We ran r²SCAN+rVV10 on the (010) facet of orthorhombic MgInBr3 (magnesium indium bromide) (Pnma) (3.9 Å film) and found that its electron affinity (EA) is 2.56 eV.
We ran r²SCAN+SOC on a (110)-oriented monoclinic Gd2Ge2O7 surface (C2/m) (16.6 Å film) (remark: doubtful: it includes the strain energy of another functional's geometry) and found that its E_surf is 0.96 J/m².
We ran PBEsol+U on a (110)-oriented Heusler GdCu2In surface (9.3 Å film) (remark: doubtful: it includes the strain energy of another functional's geometry) and found that its E_surf is 1.32 J/m².
We ran GGA-PBEsol on a neutral B interstitial in CaPt2 (P63/mmc) (36-atom cell) and found that its average DOS within approximately ±0.4 eV of the Fermi level is 0.534 states/eV per atom.
When Mn3PtN (P-4m2) is calculated with GGA-PBEsol, the lattice parameter a is 3.848 Å and the unit-cell edge length c is 3.808 Å.
When tetragonal SrHF (P4/nmm) is calculated with HSE, the calculated largest E_g near the Fermi energy is 4.000 eV and the calculated ε(lowest unoccupied) − ε(highest occupied) is 4.000 eV.
When a (001) film of SrPd5Bi2 (about 12 Å thick (on the ordered crystal's own axes), with As for the outermost Bi) is calculated with GGA-PBEsol, the average nearest-neighbor distance ⟨d_NN⟩ is 2.651 Å, the thickness excluding van der Waals radii is 10.37 Å and the first-neighbor distance from a substitutional site to the film's host atoms is 2.332 Å.
When a neutral Al vacancy (next to 2 As and 2 P) in In3Al2P3As2 (Imm2) (30-atom cell, from the pure elements) is calculated with r²SCAN, the formation energy is 4.97 eV.
When ZrPt6Ag (P4/mmm) is calculated with r²SCAN, the lattice parameter a is 3.994 Å and the unit-cell edge length c is 7.997 Å.
When tetragonal Si7C (I-42m) is calculated with LDA (remark: doubtful: it includes the strain energy of another functional's geometry), the ΔE_f is 0.08 eV/atom.
We ran GGA-PBEsol on the neutral palladium self-interstitial in rhombohedral PdZrF6 (palladium zirconium fluoride) (R-3) (32-atom cell) and found that its maximum displacement of a host atom from its unrelaxed position is 0.913 Å.
We ran GGA-PBEsol on a neutral Te vacancy (site 1 of 3) in Ge6SSe2Te3 (P1) (24-atom cell, from the pure elements) and found that its formation energy is 2.28 eV.
We ran r²SCAN on a 2D form of TiMoReS6 (titanium molybdenum rhenium sulfide) and found that its lattice parameter a is 3.203 Å, its b-axis lattice constant is 16.79 Å and its thickness excluding van der Waals radii is 3.057 Å.
We ran r²SCAN on a (010)-oriented beta-UCdO4 surface (7.1 Å film) and found that its E_surf is 0.40 J/m².
We ran LDA on hafnium substituting for titanium in beta-Al2TiO5 (Cmcm) (1 in 6) (remark: doubtful: it includes the strain energy of another functional's geometry) and found that its ΔE_sub is -0.86 eV.
When a neutral strontium vacancy in monoclinic SrPbTi2O6 (strontium lead titanium oxide) (C2/m) (40-atom cell) is calculated with r²SCAN (remark: doubtful), the calculated largest E_g near the Fermi energy is 1.359 eV. Experimentally, Pb0.5Sr0.5TiO3 (alloy) has an optical gap of 3.55 eV (film).
We ran GGA-PBEsol on a (110)-oriented tetragonal intermetallic Fe3Pt2Ni5 surface (P4/mmm) (3.7 Å film) and found that its vacuum work function is 5.03 eV.
We ran r²SCAN on tetragonal scheelite BiVO4 (I41/a) and found that its c44 is 44.66 GPa, its Hill-averaged Poisson ratio is 0.349, its longitudinal acoustic velocity (polycrystalline average) is 5.371 km s⁻¹, its transverse acoustic velocity v_T in polycrystalline form is 2.587 km s⁻¹ and its Θ_D (elastic) is 371.0 K.
When a (010)-oriented monoclinic ordered Mg0.5Cd0.5Se surface (Cm) (6.4 Å film) is calculated with HSE, the average nearest-neighbor distance ⟨d_NN⟩ is 2.551 Å, the distance between the top and bottom atomic planes of the slab is 4.614 Å and the shortest interatomic contact is 2.499 Å.
When a (0001)-oriented hexagonal intermetallic NbRu3 surface (P63/mmc) (8.7 Å film) is calculated with rMS-RPBEl, the average DOS within approximately ±0.2 eV of the Fermi level is 0.958 states/eV per atom.
We ran HSE on the (11-20) surface of Ba2AuO2I (R-3m) (10.8 Å film) and found that its E_surf is 0.38 J/m².
We ran MS1 on rhombohedral MnNi3TeSe3 (R3m) and found that its calculated electronic band gap is 0.00 eV.
We ran r²SCAN+rVV10+SOC on the (110) facet of cubic Cs2RbGaF6 (cesium rubidium gallium fluoride) (Fm-3m) (6.5 Å film) and found that its E_vac − E_VBM is 6.97 eV.
When Y substituting for La (next to 10 Mg and 3 Pd) in Mg4La2PtPd (Amm2) (1 in 6) is calculated with r²SCAN, the lattice parameter a is 8.337 Å, the b-axis lattice constant is 4.288 Å, the unit-cell edge length c is 10.44 Å, the avg. dopant–NN distance (13 neighbors) is 3.345 Å and the lattice volume change on a per-atom basis is -1.207 %.
We ran HISS on orthorhombic intermetallic LaZnAl (Pnma) and found that its calculated electronic band gap is 0.00 eV.
We ran rVV10 on iodine substituting for selenium (site 2 of 4) in orthorhombic ordered In0.25Ga0.75Se (Pmm2) (1 in 16) and found that its ΔE_sub is 0.92 eV.
When the (010) facet of orthorhombic WVO4 (tungsten vanadium oxide) (Pbcn) (16.6 Å film) is calculated with MGGAC (remark: not the ground state; doubtful: the cells may be in different spin or electronic states, so their differences needn't come from the stated change), the vacuum work function is 5.25 eV.
When a (110)-oriented tetragonal intermetallic Hf5CoZn4 surface (P4/mmm) (9.1 Å film) is calculated with HSE (remark: doubtful: it includes the strain energy of another functional's geometry), the E_surf is 1.83 J/m².
We ran GGA-PBEsol on a (001)-oriented monoclinic intermetallic RhPt2Cu8 surface (C2/m) (11.1 Å film) and found that its average DOS within approximately ±0.2 eV of the Fermi level is 0.529 states/eV per atom.
We ran GAM on triclinic Ge4Zn2O4Br3Cl (P1) and found that its calculated electronic band gap is 2.47 eV.
We ran MACE-MPA-0 (machine-learned potential) on a (110)-oriented tetragonal intermetallic Co2Pt3 surface (I4/mmm) (7.6 Å film) and found that its E_surf is 2.08 J/m².
When tetragonal intermetallic RuPtGa2 (P4/mmm) is calculated with r²SCAN, the average DOS within approximately ±0.4 eV of the Fermi level is 0.288 states/eV per atom.